Simulation summary

DFT (PBEsol) run on Al3Sc (Pm-3m), randomly placed Ru atoms on Al sites, 12.0 per 100 lattice sites, or 16% of the Al sites finished: root-mean-square displacement of the atoms from their lattice sites = 0.12 Å, largest principal strain against the perfect crystal at equal volume (in any cell, uncertain by up to 2 points) = 0.6 %
DFT (PBEsol) run on Rh (Fm-3m, No. 225), randomly placed Ag atoms on Rh sites, N_defects/N_sites = 2.9/100 finished: root-mean-square displacement of the atoms from their lattice sites = 0.03 Å, largest principal strain against the perfect crystal at equal volume (in any cell, uncertain by up to 2 points) = 0.1 %
DFT (PBEsol) run on CuAl2 intermetallic (I4/mcm, No. 140), randomly placed interstitial B atoms, N_defects/N_sites = 11.9/100 (remark: the interstitials may not be on their most stable site) finished: root-mean-square displacement of the atoms from their lattice sites = 0.34 Å, largest principal strain against the perfect crystal at equal volume (in any cell, uncertain by up to 2 points) = 2.6 %, mean number of Al neighbors of an interstitial = 4.9, mean number of Cu neighbors of an interstitial = 2.4
DFT (PBEsol) run on Mo (Im-3m, No. 229), randomly placed Ti atoms on Mo sites, N_defects/N_sites = 6.0/100 finished: root-mean-square displacement of the atoms from their lattice sites = 0.01 Å, largest principal strain against the perfect crystal at equal volume (in any cell, uncertain by up to 2 points) = 0.1 %
DFT (PBEsol) run on TiSi2 (Fddd), randomly placed Zr atoms on Ti sites, 6.2 per 100 lattice sites, or 19% of the Ti sites finished: root-mean-square displacement of the atoms from their lattice sites = 0.05 Å, largest principal strain against the perfect crystal at equal volume (in any cell, uncertain by up to 2 points) = 0.2 %
DFT (PBEsol) run on Al2La intermetallic (Fd-3m, No. 227), randomly placed La vacancies, c = 5.9/100 per lattice site, or 18% relative to La sites only finished: root-mean-square displacement of the atoms from their lattice sites = 0.10 Å, largest principal strain against the perfect crystal at equal volume (in any cell, uncertain by up to 2 points) = 0.5 %
DFT (PBEsol) run on Al (Fm-3m, No. 225), randomly placed Ni atoms on Al sites, N_defects/N_sites = 12.0/100 finished: root-mean-square displacement of the atoms from their lattice sites = 0.15 Å, largest principal strain against the perfect crystal at equal volume (in any cell, uncertain by up to 2 points) = 0.9 %
DFT (PBEsol) run on Ru (P63/mmc), randomly placed Cu atoms on Ru sites, 3.1 per 100 lattice sites finished: root-mean-square displacement of the atoms from their lattice sites = 0.01 Å, largest principal strain against the perfect crystal at equal volume (in any cell, uncertain by up to 2 points) = 0.1 %
DFT (PBEsol) run on Cu (Fm-3m), randomly placed Ge atoms on Cu sites, 12.0 per 100 lattice sites finished: root-mean-square displacement of the atoms from their lattice sites = 0.07 Å, largest principal strain against the perfect crystal at equal volume (in any cell, uncertain by up to 2 points) = 0.4 %
DFT (PBEsol) run on NiSi2 (nickel silicide) (Fm-3m, No. 225), randomly placed Pt atoms on Ni sites, c = 12.1/100 per lattice site, or 36% relative to Ni sites only finished: root-mean-square displacement of the atoms from their lattice sites = 0.11 Å, largest principal strain against the perfect crystal at equal volume (in any cell, uncertain by up to 2 points) = 0.5 %